Computed values

formula; symmetry; theory; ε_s
wurtz-stannite ZnCu₂SiS₄; -; r2SCAN; 8.8
orthorhombic C₃H₁₀Mn₂N₂Se₂; Cmc2₁; r2SCAN+rVV10 and HSE06; 4.8
tetragonal SnGeMoO₆; P4₂nm; r2SCAN and HSE06; 15.5
full-Heusler BiAuSr₂; -; r2SCAN and r2SCAN+rVV10; 32.5
Sr3Sb2Te2S4; R-3m; r2SCAN and r2SCAN+rVV10; 46.0
weberite-type TaHo₃O₇; -; r2SCAN; 21.8
tetragonal HfSrN₂; P4/nmm; r2SCAN; 23.2
monoclinic AgRuS₂O₈; C2/m; r2SCAN and HSE06; 7.9
orthorhombic MgBa₃GeN₄; Pnna; r2SCAN; 22.3
tetragonal Ti₃ZnLa₂O₁₀; I4̄m2; r2SCAN; 81.9
monoclinic Ga₂Bi₂BaO₇; C2; r2SCAN; 10.2
Bi2O2S; P-3m1; r2SCAN; 107.0
orthorhombic HfAg₂BaSe₄; I222; r2SCAN and r2SCAN+rVV10; 13.0
orthorhombic GaInCaO₄; Cmcm; r2SCAN; 12.2
scheelite-type LuLiF₄; -; r2SCAN; 7.6
orthorhombic ordered Mg₀.₇₅Cd₀.₂₅O; Pmmm; r2SCAN; 16.2